DFT results

Within GGA-PBEsol, CoAl6 (Cmcm) is found to have a density of 3.55 g/cm³, an energy above competing phases of 67 meV/atom and a states at Fermi level of 0.49 per eV per atom.

Zr2La2O5Se2 (No. 139) was studied in r²SCAN, where its density equals 5.60 g/cm³, its energy above competing phases equals 15 meV/atom and its cohesive energy equals 6.83 eV/atom.

HfFeI6 (No. 163) was studied in r²SCAN+rVV10, where its density equals 5.67 g/cm³, its energy above competing phases equals 7 meV/atom and its cohesive energy equals 3.30 eV/atom.

Sr2NiSe3O9 (No. 2) was studied in r²SCAN+U, where its density equals 4.54 g/cm³ and its energy above competing phases equals -8 meV/atom.

Within r²SCAN, AlZn7PrNa (No. 25) is found to have a density of 5.73 g/cm³, an energy above competing phases of 104 meV/atom and a states at Fermi level of 0.46 per eV per atom.

Ti2ZrSb (No. 131) was studied in r²SCAN, where its density equals 6.61 g/cm³, its energy above competing phases equals 166 meV/atom, its cohesive energy equals 4.81 eV/atom and its states at Fermi level equals 1.11 per eV per atom.

Within r²SCAN, Pt4La3 (No. 148) is found to have a density of 12.17 g/cm³, an energy above competing phases of -3 meV/atom, a cohesive energy of 6.16 eV/atom and a states at Fermi level of 0.46 per eV per atom.

Within optB86b-vdW, MoNbSe4 (No. 8) is found to have a density of 6.69 g/cm³, an energy above competing phases of 8 meV/atom and a states at Fermi level of 0.46 per eV per atom.

Within r²SCAN, Th2Cu5Al5 (Pmmm) is found to have a density of 7.59 g/cm³, an energy above competing phases of -10 meV/atom, a cohesive energy of 4.56 eV/atom and a states at Fermi level of 0.27 per eV per atom.

Rb2LiGaF6 (R-3m) was studied in r²SCAN, where its density equals 4.30 g/cm³, its energy above competing phases equals -18 meV/atom and its cohesive energy equals 4.22 eV/atom.

Y2TeS2 (Immm) was studied in r²SCAN, where its density equals 4.05 g/cm³, its energy above competing phases equals 0 meV/atom and its cohesive energy equals 5.46 eV/atom.

K3Tl3Bi2 (Cmcm) was studied in r²SCAN, where its density equals 6.24 g/cm³, its energy above competing phases equals 0 meV/atom, its cohesive energy equals 2.01 eV/atom and its states at Fermi level equals 0.25 per eV per atom.

BiCa2F (No. 129) was studied in r²SCAN, where its density equals 4.92 g/cm³, its energy above competing phases equals 283 meV/atom and its cohesive energy equals 3.81 eV/atom.

Sc4SiSe3 (No. 139) was studied in r²SCAN, where its density equals 4.52 g/cm³, its energy above competing phases equals 2 meV/atom, its cohesive energy equals 5.16 eV/atom and its states at Fermi level equals 0.41 per eV per atom.

CuPO3F (P-1) was studied in r²SCAN+U, where its density equals 3.36 g/cm³ and its energy above competing phases equals -15 meV/atom.

Ti3MgLa2Ca2O12 (No. 1) was studied in r²SCAN, where its density equals 5.08 g/cm³, its energy above competing phases equals 14 meV/atom and its cohesive energy equals 6.59 eV/atom.